The (111) surface of Mg2RuH6 (Fm-3m) (11.4 Å film) was studied in DFT-PBEsol, where its E_vac − E_CBM equals 2.33 eV.

Within PBE0@PBE, the (100) surface plane of hafnia (HfO2) (P42/nmc) (7.1 Å film) is found to have an E_vac − E_CBM of 1.22 eV. Experiment gives HfO2 (phase not stated) an electron affinity of 2.7 eV.

Within BEEF-vdW, the (11-20) surface of Cd3HgS2Te2 (P3m1) (6.5 Å film) is found to have an E_vac − E_CBM of 4.24 eV.

Within DFT-PBEsol, a (001) thin film of calcium hexafluorotitanate (CaTiF6) (about 8 Å thick, with H for the outermost F) is found to have an E_vac − E_CBM of 4.32 eV.

Within DFT-HSE06, the (11-20) Mg2STe surface (R3m) (12.8 Å film) is found to have an E_vac − E_CBM of 3.07 eV.

the (110) BaAg2SiSe2Te2 surface (Fmm2) (10.9 Å film) was studied in DFT-HSE06, where its E_vac − E_CBM equals 3.51 eV.

The (010) surface plane of rubidium sodium arsenide (RbNa5As2) (Immm) (4.5 Å film) was studied in DFT-r2SCAN, where its E_vac − E_CBM equals 1.99 eV.

Within TM, the (110) surface plane of thallium zirconium telluride (Tl4ZrTe4) (C2/m) (16.2 Å film) is found to have an E_vac − E_CBM of 3.68 eV.

The (100) surface of Al5P2AsSb2 (Imm2) (8.2 Å film) was studied in TASK, where its E_vac − E_CBM equals 3.75 eV.

The (010) surface of Si2GeSn (Fmm2) (9.7 Å film, hydrogen-capped) was studied in DFT-r2SCAN, where its E_vac − E_CBM equals 3.68 eV.

Within DFT-HSE06, the (100) ZnSeF surface (C2) (10.2 Å film) is found to have an E_vac − E_CBM of 4.00 eV.

Within r2SCAN+D3(BJ), the (010) GaAl3P2Sb2 surface (Cm) (6.2 Å film) is found to have an E_vac − E_CBM of 4.93 eV.

the (010) Tl4SSe surface (C2/m) (4.4 Å film) was studied in vdW-DF2, where its E_vac − E_CBM equals 3.71 eV.

The (110) surface plane of indium gallium antimonide (InGaSb2) (Pmn21) (8.7 Å film) was studied in DFT-PBEsol, where its E_vac − E_CBM equals 4.14 eV.

Within r2SCAN+rVV10, the (110) BaScAgS2Se surface (Cmcm) (11.5 Å film) is found to have an E_vac − E_CBM of 3.04 eV.

The (010) surface of NaHClBr (Cm) (4.4 Å film) was studied in PBEsol+D3(BJ), where its E_vac − E_CBM equals 2.11 eV.

Within DFT-PBEsol, the (010) surface of Ag2Cr2SnS6 (C2/m) (10.7 Å film) is found to have an E_vac − E_CBM of 4.96 eV.

Within GAM, the (110) cubic potassium hexafluorogermanate surface (11.6 Å film) is found to have an E_vac − E_CBM of 2.19 eV.

A sheet of TiCl2 (C2/m) (1 layer) was studied in HSEsol, where its E_vac − E_CBM equals 4.24 eV.

Within DFT-HSE06, the (110) TiSnS3Se surface (Imm2) (15.1 Å film) is found to have an E_vac − E_CBM of 5.38 eV.

The (100) surface plane of rubidium palladium selenide (Rb2PdSe2) (Immm) (7.6 Å film) was studied in DFT-HSE06, where its E_vac − E_CBM equals 2.11 eV.

the (111) vacancy-ordered double perovskite cesium tellurium bromide surface (18.8 Å film) was studied in DFT-HSE06, where its E_vac − E_CBM equals 3.49 eV.

The (110) surface plane of magnesium hafnium platinum antimonide (MgHfPt2Sb2) (I-42d) (4.5 Å film) was studied in DFT-HSE06, where its E_vac − E_CBM equals 3.70 eV.

Within DFT-PBEsol, the (100) CuIn2PSe2 surface (I-4m2) (4.1 Å film) is found to have an E_vac − E_CBM of 4.30 eV.

the (11-20) Al2PSb surface (R3m) (6.2 Å film) was studied in r2SCAN+D3(BJ)-ATM+SOC, where its E_vac − E_CBM equals 4.96 eV.

Within DFT-HSE06, the (010) surface plane of indium aluminum phosphide (In3Al2P5) (C2/m) (3.7 Å film) (remark: doubtful: this k-mesh is coarse for a metal) is found to have an E_vac − E_CBM of 4.42 eV.

the (110) Cs2Zn2STe2 surface (C2/m) (12.4 Å film) was studied in HISS+SOC, where its E_vac − E_CBM equals 1.18 eV.

Within HISS, the (100) CaMnOS surface (Cmc21) (7.5 Å film) (remark: not the ground state; doubtful: the cells may differ in a second way, such as a distortion that only some of them made, so their differences needn't come from the stated change) is found to have an E_vac − E_CBM of 1.83 eV.

Within mBEEF, the (001) surface of CdGeO3 (C2/c) (7.9 Å film) is found to have an E_vac − E_CBM of 5.41 eV.

Within vdW-DF, a (001) thin film of indium hafnium oxide (In2HfO5) (about 11 Å thick (on the ordered crystal's own axes), with Ga for the outermost In) is found to have an E_vac − E_CBM of 4.68 eV.

Within HSE12, the (100) Li2HgSiSe4 surface (I-42m) (14.3 Å film) is found to have an E_vac − E_CBM of 3.80 eV.

The (010) surface plane of imiterite (Ag2HgS2) (P21/c) (11.8 Å film) was studied in DFT-HSE06, where its E_vac − E_CBM equals 4.33 eV.